First-principles data

DFT-PBEsol run on tetragonal Co2PtNiN [P4/mmm, No. 123], at 10 GPa finished: N(E) within ~0.2 eV of EF = 1.161 states/eV per atom, spin polarization ratio near the Fermi energy = -49.25 %, GH = 120.2 GPa, VRH-averaged elastic modulus E = 318.7 GPa, C11 = 510.7 GPa, C12 = 202.1 GPa
DFT-r2SCAN run on rhombohedral Y2Ru3Cu [R-3m, No. 166], (0001) plane strained biaxially by +2.4% finished: N(E) within ~0.2 eV of EF = 1.096 states/eV per atom, strain-induced change in total energy = 17.77 meV atom⁻¹, mean biaxial stress (tension positive) = 6.419 GPa
DFT (LDA) run on monoclinic Ge2SnSe2Te2 [C2/m, No. 12] finished: N(E) within ~0.2 eV of EF = 0.412 states/eV per atom
DFT (LDA) run on SeTe [C2/m], +1% biaxial strain in the (001) plane (remark: doubtful: it relaxed to a cell whose proportions differ from the given one's by over 8%) finished: N(E) within ~0.2 eV of EF = 0.393 states/eV per atom, Fermi-surface average of vF = 7.584 10⁵ m/s, strain-induced change in total energy = 1.201 meV atom⁻¹, mean biaxial stress (tension positive) = 0.562 GPa
DFT-PBEsol run on tetragonal BaYFe4P4 [P4/mmm, No. 123], at 3 GPa finished: N(E) within ~0.2 eV of EF = 0.641 states/eV per atom, GH = 93.24 GPa, VRH-averaged elastic modulus E = 227.6 GPa, C11 = 300.1 GPa, C12 = 96.06 GPa, C13 = 80.58 GPa
DFT-HSE06 run on Zr4PdNi [I422] finished: N(E) within ~0.2 eV of EF = 0.726 states/eV per atom
HSEsol run on tetragonal MnRh5Cu2 [I4/mmm, No. 139], (100) plane strained biaxially by +0.8% finished: N(E) within ~0.2 eV of EF = 0.667 states/eV per atom, spin polarization ratio near the Fermi energy = 29.09 %, highest spin moment of any atom = 4.189 μB
v2-sregTM run on tetragonal ScHfSn [P4/nmm, No. 129] finished: N(E) within ~0.2 eV of EF = 0.635 states/eV per atom
OFR2 run on hcp Al [P6_3/mmc, No. 194] finished: N(E) within ~0.2 eV of EF = 0.415 states/eV per atom, Fermi-surface average of vF = 14.39 10⁵ m/s
LDA+SOC run on tetragonal TaPd [P4/mmm, No. 123] finished: N(E) within ~0.2 eV of EF = 0.767 states/eV per atom
DFT-r2SCAN run on cubic Nb6MnMg [Pm-3, No. 200], uniaxial strain ∥ [111]: -0.8% (remark: doubtful) finished: N(E) within ~0.2 eV of EF = 0.708 states/eV per atom
DFT-r2SCAN run on cubic ScIr2Al [Fm-3m, No. 225], constrained to the ScIr2Cd lattice finished: N(E) within ~0.2 eV of EF = 0.105 states/eV per atom, GH = 81.78 GPa, VRH-averaged elastic modulus E = 202.1 GPa, C11 = 239.4 GPa, C12 = 71.33 GPa, C44 = 80.32 GPa
MVS run on tetragonal Zr4RuCo [I422, No. 97] finished: N(E) within ~0.2 eV of EF = 0.852 states/eV per atom
DFT-PBEsol run on rhombohedral HfTa2VC3 [R3m, No. 160], +2% biaxial strain in (0001), no Poisson relaxation finished: N(E) within ~0.2 eV of EF = 0.756 states/eV per atom, strain-induced change in total energy = 14.95 meV atom⁻¹, mean biaxial stress (tension positive) = 9.806 GPa
r2SCAN+rVV10 run on hexagonal HfTaSi [P-62m, No. 189] finished: N(E) within ~0.2 eV of EF = 0.849 states/eV per atom
DFT-HSE06 run on orthorhombic WB, (001) plane strained biaxially by +1.2% finished: N(E) within ~0.2 eV of EF = 0.334 states/eV per atom, Fermi-surface average of vF = 7.773 10⁵ m/s, strain-induced change in total energy = 6.381 meV atom⁻¹, mean biaxial stress (tension positive) = 8.018 GPa